Simulation summary

Within HSE06-D3(BJ)//r²SCAN+rVV10, the etch step (*Ge)3GeBr + NH3(g) → (*Ge)3Ge(NH2) + HBr(g) (NH3 replacing Br) on Ge(111) terminated with one Br per outermost Ge atom (1.25 nm² cell) (remark: not checked against measurements) is found to have a reactant adsorption energy before reaction (negative means binding) of -0.15 eV.

Within HSE06-D3(BJ)//r²SCAN+rVV10 with a ωB97M-V cluster correction, the etch step (*N)SiF3 + HCl(g) → *NH + SiClF3(g) (HCl breaking the last Si-N back bond; once the site has reacted with 2 HF) on (0001)-oriented β-Si3N4 capped with F and NH at respective areal densities of 6.0 and 6.0 per nm² (1.50 nm² cell) (remark: not checked against measurements) is found to have an E_ads of the reactant (negative if bound) of -0.29 eV, an energy of the separated products relative to the separated reactants of -0.22 eV, an E(adsorbed products) − E(separated reactants) of -0.54 eV and an energy required to desorb the volatile reaction product of 0.33 eV.

The reaction H2S → SH* + H* (dissociative adsorption) on GaAs(110) surface, no adsorbates or surface termination groups (1.35 nm² cell) was studied in HSE06-D3(BJ)//r²SCAN+rVV10 (remark: not checked against measurements), where its reactant adsorption energy (negative if bound) equals -0.96 eV and its ΔE_rxn from the separated reactants to the product equals -1.05 eV.

The ligand transfer F* + SnCl4 → Cl* + SnFCl3, which hands Cl to a top Si atom (originally bonded to 3 O and 1 F) on amorphous SiO2 (4.1 F nm⁻²) (1.45 nm² cell) was studied in RPBE//r²SCAN+rVV10 (remark: not checked against measurements; one patch of a glass that a learned potential made; the surface is metastable, as it has a lower form), where its reactant adsorption energy before reaction (negative means binding) equals 0.41 eV, its net reaction energy including product desorption, relative to the separated reactants equals 0.82 eV, its reaction energy to the adsorbed products, referenced to the separated reactants, excluding desorption equals 2.02 eV and its reaction energy of the product desorption step equals -1.20 eV.

The reaction Pt(MeCp)Me3 → Pt(MeCp)Me2* + Me* (dissociative adsorption) on clean Co(0001) (0.84 nm² cell) was studied in RPBE//r²SCAN+rVV10 (remark: not checked against measurements), where its reactant adsorption energy (negative if bound) equals 0.51 eV and its ΔE_rxn from the separated reactants to the product equals 0.46 eV.

The etch step SOCl2(g) → Cl (on 1 Ga) + SOCl (on 1 Ga and 1 N) (SOCl2 breaking its S-Cl bond) on uncovered GaN (10-10) crystal face (0.99 nm² cell) was studied in r²SCAN+rVV10 (remark: not checked against measurements), where its E_ads of the reactant (negative if bound) equals -0.78 eV.

The reaction O-H* + Ti(OiPr)4 → O-Ti(OiPr)3* + iPrOH (first ligand exchange) on hydroxylated monoclinic-phase ZrO2(-111) slab with 2.3 on-top OH, 2.3 bridging OH and 2.3 H2O per nm² (1.33 nm² cell) was studied in RPBE//r²SCAN+rVV10 (remark: not checked against measurements), where its reactant adsorption energy (negative if bound) equals 1.25 eV, its overall reaction energy, from separated reactants to separated products equals 0.46 eV, its ΔE_rxn from the separated reactants to the separated products, at the most favourable site found equals 0.21 eV, its reaction energy to the adsorbed product state, referenced to the separated reactants, before desorption equals 1.68 eV and its E_des (product) equals -1.22 eV.

Within HSE06-D3(BJ)//r²SCAN+rVV10, the etch step CF4(g) → CF3 (on 1 O and 1 Sr) + F (on 4 Sr and 1 Ti), with the surface's Ti-O, Sr-O and Sr-O parted (CF4 breaking its C-F bond) on adsorbate-free, SrO-terminated (001) slab of tetragonal SrTiO3 (1.21 nm² cell) (remark: not checked against measurements) is found to have a reactant adsorption energy before reaction (negative means binding) of -0.27 eV and a ΔE from the separated reactants to the product of -3.24 eV.